initially bare TiN(100), then modified (N replaced by 2 O: 8.4 per nm²), recoil ejection of O from the surface, kick along the outward normal to the O atom, which has 2 O-Ti bonds to the surface and is outermost, 0.71 nm² cell at 0 K, one trajectory after a recoil of 11.01 eV; r2SCAN molecular dynamics; out-of-plane kinetic energy of the oxygen atom at 4.76 fs 9.79 eV; out-of-plane kinetic energy of the oxygen atom at 10.06 fs 6.93 eV; out-of-plane kinetic energy of the oxygen atom at 15.39 fs 4.56 eV; out-of-plane kinetic energy of the oxygen atom at 23.5 fs 2.77 eV; out-of-plane kinetic energy of the oxygen atom at 33.53 fs 1.91 eV; out-of-plane kinetic energy of the oxygen atom at 43.43 fs 1.39 eV
W(110), with half a layer of O in threefold hollows (2×1), recoil ejection of O from the surface, kick along the outward normal to the O atom, which has 3 O-W bonds to the surface and is outermost, 1.13 nm² cell at 0 K, one trajectory after a recoil of 7.778 eV; r2SCAN molecular dynamics; out-of-plane kinetic energy of the oxygen atom at 5.77 fs 6.04 eV; out-of-plane kinetic energy of the oxygen atom at 12.93 fs 3.17 eV; out-of-plane kinetic energy of the oxygen atom at 23.18 fs 1.58 eV; out-of-plane kinetic energy of the oxygen atom at 34.59 fs 0.94 eV; out-of-plane kinetic energy of the oxygen atom at 51.92 fs 0.57 eV
fluorinated α-Al2O3(0001), with 15.3 bridging F per nm², recoil ejection of O from the surface, kick along the outward normal to the O atom, which has 4 O-Al bonds to the surface and lies 2.07 Å below the highest atom, 1.37 nm² cell at 0 K, one trajectory after a recoil of 23.24 eV; r2SCAN molecular dynamics; out-of-plane kinetic energy of the oxygen atom at 3.28 fs 20.50 eV; out-of-plane kinetic energy of the oxygen atom at 6.98 fs 13.19 eV; out-of-plane kinetic energy of the oxygen atom at 11.73 fs 5.72 eV; out-of-plane kinetic energy of the oxygen atom at 19.69 fs 2.34 eV; out-of-plane kinetic energy of the oxygen atom at 29.88 fs 1.41 eV; out-of-plane kinetic energy of the oxygen atom at 43.42 fs 0.94 eV
clean NiO(100), recoil ejection of O from the surface, kick along the outward normal to the O atom, which has 5 O-Ni bonds to the surface and is outermost, 1.38 nm² cell at 0 K, one trajectory after a recoil of 7.579 eV; r2SCAN molecular dynamics; out-of-plane kinetic energy of the oxygen atom at 5.72 fs 6.97 eV; out-of-plane kinetic energy of the oxygen atom at 11.86 fs 5.53 eV; out-of-plane kinetic energy of the oxygen atom at 17.73 fs 3.91 eV; out-of-plane kinetic energy of the oxygen atom at 26.56 fs 2.23 eV; out-of-plane kinetic energy of the oxygen atom at 38.09 fs 1.42 eV; out-of-plane kinetic energy of the oxygen atom at 49.83 fs 0.97 eV
fluorinated monoclinic HfO2(001), with 7.6 bridging F per nm², recoil ejection of O from the surface, kick along the outward normal to the O atom, which has 3 O-Hf bonds to the surface and lies 1.71 Å below the highest atom, 1.06 nm² cell at 0 K, one trajectory after a recoil of 12.16 eV; r2SCAN molecular dynamics; out-of-plane kinetic energy of the oxygen atom at 4.51 fs 11.27 eV; out-of-plane kinetic energy of the oxygen atom at 9.29 fs 9.50 eV; out-of-plane kinetic energy of the oxygen atom at 13.69 fs 7.41 eV; out-of-plane kinetic energy of the oxygen atom at 19.94 fs 4.86 eV; out-of-plane kinetic energy of the oxygen atom at 27.4 fs 3.57 eV; out-of-plane kinetic energy of the oxygen atom at 34.73 fs 2.51 eV